{"formula": "WSSe", "case": "ultrathin sheet, -1.5% in-plane biaxial strain", "xc": "MS2", "remark": "doubtful", "electron affinity [eV]": 3.99}
{"formula": "GeSe", "case": "ultrathin sheet", "xc": "DFT (PBE)", "electron affinity [eV]": 3.39}
{"formula": "GeTe", "case": "ultrathin sheet", "xc": "HSE06@PBE", "electron affinity [eV]": 3.17}
{"formula": "MoTe₂", "case": "ultrathin sheet, uniaxially strained in-plane by +4.5%, normal to a shortest lattice vector", "xc": "PW91", "electron affinity [eV]": 3.91}
{"formula": "ordered Hf₀.₅Zr₀.₅O₂", "case": "ultrathin sheet, ΔL/L_0 = +2% along the in-plane direction orthogonal to a shortest lattice vector, other dimensions clamped", "xc": "PW91", "electron affinity [eV]": 3.66}
{"formula": "GeSb₂Te₄", "case": "ultrathin sheet, at the lattice parameters of SnSb₂Te₄", "xc": "r2SCAN meta-GGA", "electron affinity [eV]": 4.27}
{"formula": "PbZnTe₂", "case": "ultrathin sheet, +1% in-plane biaxial strain", "xc": "PBE0@PBE", "electron affinity [eV]": 3.99}
{"formula": "Hf₂Pt₂Se₃S₅", "case": "ultrathin sheet, +1.5% in-plane biaxial strain", "xc": "HSE06@PBE", "electron affinity [eV]": 4.51}
{"formula": "ordered W₀.₅Mo₀.₅S₂", "case": "ultrathin sheet", "xc": "DFT-LDA", "electron affinity [eV]": 4.38}
{"formula": "Bi₆SSe₂Te₆", "case": "ultrathin sheet", "xc": "PBE+D3(BJ)", "remark": "doubtful", "electron affinity [eV]": 4.34}
{"formula": "PtTe₂", "case": "ultrathin sheet, +1% in-plane biaxial strain", "xc": "optB88-vdW", "electron affinity [eV]": 4.15}
{"formula": "BiSbSeTe₂", "case": "ultrathin sheet", "xc": "rSCAN", "remark": "doubtful", "electron affinity [eV]": 4.49}
{"formula": "SnPt₂S₂Te₃Se", "case": "ultrathin sheet, uniaxial strain of +2.4% parallel to the shortest primitive vector", "xc": "PBE0@PBE", "remark": "doubtful", "electron affinity [eV]": 3.71}
{"formula": "CdGeI₆", "case": "ultrathin sheet, +0.8% in-plane biaxial strain", "xc": "PBE+rVV10L", "electron affinity [eV]": 5.61}
{"formula": "InCl₃", "case": "ultrathin sheet", "xc": "rSCAN", "electron affinity [eV]": 3.99}
{"formula": "In2SeS", "case": "sheet, +4.8% uniaxial strain along a shortest lattice vector", "xc": "PBE+D3", "remark": "doubtful", "electron affinity [eV]": 4.81}
{"formula": "ScGe2SbS5", "case": "sheet, +0.5% biaxial strain in its plane", "xc": "DFT (PBEsol)", "remark": "doubtful", "electron affinity [eV]": 5.64}
{"formula": "CaCl2", "case": "sheet, -1.2% biaxial strain in its plane", "xc": "r2SCAN meta-GGA", "electron affinity [eV]": 2.24}
{"formula": "ordered In₀.₅Ga₀.₅S", "case": "ultrathin sheet, ΔL/L_0 = +3% along the in-plane direction orthogonal to a shortest lattice vector, other dimensions clamped", "xc": "DFT (PBEsol)", "remark": "doubtful", "electron affinity [eV]": 4.49}
{"formula": "SnPtS₃Se", "case": "ultrathin sheet, uniaxial strain of +6% parallel to the shortest primitive vector", "xc": "DFT (PBE)", "remark": "doubtful", "electron affinity [eV]": 5.08}
{"formula": "HfSSe", "case": "sheet", "xc": "WC", "electron affinity [eV]": 5.04}
{"formula": "ZrI₂", "case": "ultrathin sheet", "xc": "HSE06@PBE", "electron affinity [eV]": 3.35}
{"formula": "CuF2", "case": "sheet", "xc": "DFT-LDA", "electron affinity [eV]": 7.36}
{"formula": "ScSbSeTe2", "case": "sheet", "xc": "DFT (PBE)", "remark": "doubtful", "electron affinity [eV]": 4.72}
{"formula": "In₅GaSe₆", "case": "ultrathin sheet", "xc": "HSE06@PBE", "remark": "doubtful", "electron affinity [eV]": 4.28}
{"formula": "CoBr₂", "case": "ultrathin sheet", "xc": "LAK", "electron affinity [eV]": 5.09}
{"formula": "NaNbCl₆", "case": "ultrathin sheet, +1.5% in-plane biaxial strain", "xc": "DFT (PBE)", "electron affinity [eV]": 5.41}
{"formula": "LiAlBr₄", "case": "ultrathin sheet", "xc": "r²SCAN+rVV10", "electron affinity [eV]": 3.41}
{"formula": "PtS2", "case": "sheet, +4% biaxial strain in its plane", "xc": "DFT (PBE)", "electron affinity [eV]": 4.80}
{"formula": "PbSe", "case": "ultrathin sheet", "xc": "DFT (PBE)", "electron affinity [eV]": 3.12}
{"formula": "BiSbTe₃", "case": "ultrathin sheet, uniaxially strained in-plane by -1.5%, normal to a shortest lattice vector", "xc": "PBE+D4", "electron affinity [eV]": 4.18}
{"formula": "PtSn₂S₆", "case": "ultrathin sheet", "xc": "WC", "electron affinity [eV]": 4.91}